When YSe (P63mc) is calculated with BLYP (remark: doubtful: it relaxed to a cell whose proportions differ from the given one's by over 8%), the polycrystalline longitudinal sound velocity is 3.412 km/s, the polycrystalline transverse sound velocity is 0.970 km/s and the elastic Debye temperature θD is 101.3 K.
We ran r2SCAN meta-GGA on ZrMoW (Imma) and found that its E_form is -0.14 eV/atom.